- Ta2NbSi6 (C222), +2% biaxial (001) strain at constant perpendicular cell length: DFT (PBEsol) average nearest-neighbour interatomic distance 2.580 Å, shortest bond length from Nb to its first coordination sphere 2.612 Å, first-shell Nb bond distance (max.) 2.871 Å
- TaTeSe, two-dimensional structure: r2SCAN meta-GGA average nearest-neighbour interatomic distance 2.665 Å, thickness between the outermost atoms 3.812 Å, a-axis lattice constant 3.584 Å, unit cell dimension b 6.192 Å, average of the 6 shortest interatomic distances from the Ta site 2.703 Å
- In5GaAsP2Sb3 (Pm), [010]–[001] shear strain: +5.4%: DFT (PBEsol) average nearest-neighbour interatomic distance 2.601 Å, shortest bond length from As to its first coordination sphere 2.627 Å, first-shell As bond distance (max.) 2.667 Å
- NbTa2 (P-3m1), in the NbW2 lattice: DFT (PBEsol) average nearest-neighbour interatomic distance 2.745 Å, average of the 8 shortest interatomic distances from the Ta site 2.767 Å
- Mn3Ag2Cu5 (P4/mmm), in the Mn3Ag2Zn5 lattice: DFT (PBEsol) average nearest-neighbour interatomic distance 2.634 Å, average of the 12 shortest interatomic distances from the Cu site 2.691 Å
- InGaAsSb (Pm), +3% shear strain between [100] and [010]: DFT (PBE) average nearest-neighbour interatomic distance 2.613 Å, shortest bond length from In to its first coordination sphere 2.655 Å, first-shell In bond distance (max.) 2.827 Å
- Bi2Al2As3I3, sheet: rVV10 average nearest-neighbour interatomic distance 2.644 Å, thickness between the outermost atoms 8.472 Å, a-axis lattice constant 4.067 Å, unit cell dimension b 7.134 Å, d_avg (I site to first-shell neighbours) 2.645 Å
- TiVO3 (R3c), in the TiAlO3 lattice: DFT-LDA average nearest-neighbour interatomic distance 1.921 Å, average of the 6 shortest interatomic distances from the V site 1.952 Å
- Ti3Hf2C2N3 (I4/mmm), +2.4% biaxial (001) strain at constant perpendicular cell length: DFT (PBE) average nearest-neighbour interatomic distance 2.128 Å, shortest bond length from C to its first coordination sphere 2.162 Å, first-shell C bond distance (max.) 2.391 Å
- OsFe3B8 (Amm2), in the OsRu3B8 lattice: DFT-LDA average nearest-neighbour interatomic distance 1.919 Å, average of the 8 shortest interatomic distances from the Fe site 2.156 Å
- CoNi2Si6 (P-3m1), [1-100]–[0001] shear strain: +2.25%: DFT (PBE) average nearest-neighbour interatomic distance 2.317 Å, shortest bond length from Co to its first coordination sphere 2.296 Å, first-shell Co bond distance (max.) 2.334 Å
- LuScTaNbO8 (P2), +4.5% biaxial (010) strain at constant perpendicular cell length: DFT (PBEsol) average nearest-neighbour interatomic distance 2.005 Å, shortest bond length from Lu to its first coordination sphere 2.230 Å, first-shell Lu bond distance (max.) 2.329 Å